[HSE06 hybrid DFT] Pt5Pd [P2/m]: density of states within about 0.4 eV of the Fermi level = 0.901 states/eV per atom
[HSE06 hybrid DFT] Fe2Pt2Ni5(100) surface [C2/m], 12.0 Å slab: density of states within about 0.2 eV of the Fermi level = 0.301 states/eV per atom, spin polarisation near the Fermi level = -22.33 %, largest spin moment on one atom = 3.300 μB